First-principles data

formula; system; method; remark; result
the reaction Al(CH3)F2* → AlF2* + CH3* on W(110); -; harmonic transition-state theory on optB88-vdW//rev-vdW-DF2; "the same calculation in rev-vdW-DF2 missed its lab check on barriers; no saddle, as the path falls straight to the products"; "log10 of the forward rate constant in s⁻¹ (200 °C) 11.9; log10 of the forward rate constant in s⁻¹ (300 °C) 12.0; log10 of the forward rate constant in s⁻¹ (400 °C) 12.0; log10 of the backward rate constant in s⁻¹ (300 °C, per site at unit coverages) 10.0; log10 of the reaction probability per collision from the gas (300 °C) 0.0"
anatase polymorph of TiO2 with substitution of 1 Ti by Ba and 2 O by F in every 8 formula units; most stable configuration found, cell and ions fully relaxed, P-42m symmetry; HSE06 on r2SCAN+rVV10 geometries; not checked against measurements; calculated band gap 3.55 eV
gas-phase dissociative ionization e⁻ + Hdmae → (CH3)2NCHCH2OH⁺ + H + 2 e⁻; parent molecule: 2-dimethylaminoethanol; r2SCAN-D4//ωB97X-D3(BJ); -; thermochemical threshold energy at 0 K 9.11 eV
O2* dissociation to 2 O* on Si-terminated tetragonal MoSi2(112) in the presence of preadsorbed oxygen (7.3 atoms/nm²); supercell area of 1.24 nm²; rev-vdW-DF2; "not checked against measurements; the surface itself rearranges; the layer rearranges into a lower form than its reference; an adsorbed state may be short-lived; it may split as it lands; the layer has a lower arrangement that the search missed; may include a further rebuilding of the surface"; reaction energy (each species adsorbed separately) -5.70 eV
InP; indium-site ruthenium (Ru_In), charge +1, defect conc. 1E20 cm-3, w/o free-carrier scattering; PBEsol (partly with r2SCAN force constants) + T-matrix and Boltzmann transport; "the same calculation in r2SCAN missed its lab check on dopants that give free carriers; the defect's scattering is probably a little low; from a small supercell, whose images affect the defect strongly"; "mean phonon-defect scattering rate from the force-constant change alone (0.5 THz) 0.017 ns⁻¹; mean phonon-defect scattering rate from the force-constant change alone (1 THz) 0.70 ns⁻¹; mean phonon-defect scattering rate from the force-constant change alone (1.5 THz) 15 ns⁻¹; mean phonon-defect scattering rate from the force-constant change alone (2 THz) 51 ns⁻¹; mean phonon-defect scattering rate from the force-constant change alone (3 THz) 7.4 ns⁻¹"
gaseous Rh(EtCp)2⁻; triplet, anion of: bis(ethylcyclopentadienyl)rhodium; PBE0-D3(BJ)//ωB97X-D3(BJ); a ground state's spin is unsure; electronic energy of the singlet relative to the triplet 0.05 eV
GaP; phosphorus-site nitrogen (N_P), 1 × 10²⁰ neutral defects per cubic centimeter; PBEsol (partly with r2SCAN force constants) + T-matrix and Boltzmann transport; the same calculation in r2SCAN missed its lab check; "mean phonon-defect scattering rate (0.5 THz) 0.0021 ns⁻¹; mean phonon-defect scattering rate (1 THz) 0.046 ns⁻¹; mean phonon-defect scattering rate (1.5 THz) 0.41 ns⁻¹; mean phonon-defect scattering rate (2 THz) 2.7 ns⁻¹; mean phonon-defect scattering rate (3 THz) 49 ns⁻¹"
beta-Ga2O3; oxygen-site nitrogen (N_O), +1 charge state, on the oxygen site with 3 gallium neighbors between 1.84 and 1.94 Å; r²SCAN; such values missed their lab check, which had only other elements; "initial-state Ga 2p binding-energy shift from the perfect crystal (one atom 2.0 Å from the defect's centre, the lower in value of 2 sorts there) 0.37 eV; initial-state Ga 2p binding-energy shift from the perfect crystal (mean over 2 atoms 2.0 Å from the defect's centre, the higher in value of 2 sorts there) 0.54 eV; initial-state Ga 2p binding-energy shift from the perfect crystal (mean over 2 atoms 2.9 Å from the defect's centre) 0.91 eV; initial-state Ga 2p binding-energy shift from the perfect crystal (one atom 3.1 Å from the defect's centre) 0.65 eV"
aqueous cleavage of the Si-N bond of Si(NH2)3-NHSiH3 (a cluster model of silicon nitride) by water (helped by acetic acid); 3 additional explicit water molecules, 1 M etchant, associative mechanism; LC-ωPBE-D3(BJ)/SMD//B3LYP-D4; "this method missed its lab check; the change with temperature is unreliable; ωB97M-V's Si-N barriers are far below those from measured etch rates"; log10 of the Eyring rate per bond in s⁻¹ (80 °C, 1 mol/L of etchant) 8.3
MgO; oxygen-site sulfur (S_O), overall spin moment 1 μB when the defect charge is +1, 0 μB when it is 0; HISS; "the carrier changes its orbital on the way; such barriers missed their lab check, and real ones can be far lower"; Marcus capture barrier (hole capture at charge 0) 0.00 eV
reaction Ga(OH)2(H2O)-OGa(OH)2(H2O) + CH3COOH (aq, Ga-O cleavage, Ga2O3 cluster model); 3 added explicit waters, c(etchant) = 1 mol/L, via initial addition of the new group to the metal; LC-ωPBE-D3(BJ)/SMD//B3LYP-D4; "this method missed its lab check; includes the metal's uptake of water; the metal may hold too few waters; forms with a further bridge, which can be much lower, were left out"; "Gibbs energy of the reactant complex relative to the separated reactants (25 °C) 4.0 kJ/mol; Gibbs energy of the first transition state relative to the separated reactants (Ga-O forms and H transfer, 25 °C) 8.1 kJ/mol; Gibbs energy of the intermediate relative to the separated reactants (with the bond whole and a new group other than water on the metal, 25 °C) -17.7 kJ/mol; Gibbs energy of the second transition state relative to the separated reactants (Ga-O breaks, 25 °C) 24.8 kJ/mol; Gibbs energy of the product complex relative to the separated reactants (25 °C) 3.2 kJ/mol"
In2O3:Cl (Ia-3, [Cl] = 9.5×10²⁰ cm⁻³, 2.08% of O sites); periodically repeated neutral dopants, lattice constants fixed at the undoped r2SCAN values, no SOC; r²SCAN; the same calculation in HSE06 missed its lab check; "rise of the absorption edge (undoped host with as many electrons in rigid bands) 1.221 eV; optical effective mass (undoped host with as many electrons in rigid bands) 0.389 m_e; unscreened plasma energy (undoped host with as many electrons in rigid bands) 1.84 eV"